Simulation summary

Pb diffusion jump across site 19 along the 143° Si3+–O–Si4+ linkage in model A of the (110) Si/SiO2 interface at a strain of -0.1%
functional: PET-MAD (a learned potential)
formation energy relative to the atom in crystalline Si: 0.1 eV
energy change in the hop: 3.97 eV

single C hop via Si⁰-Si²⁺-O (Si(001)/SiO2 interface, model A, entry #38, r(Si-Si) = 2.34 Å, θ(Si-O-Si) = 143°)
functional: HSE06 (CP2K, on a learned potential's structure)
formation energy relative to the atom in crystalline Si: 0.806 eV
energy change in the hop: 4.19 eV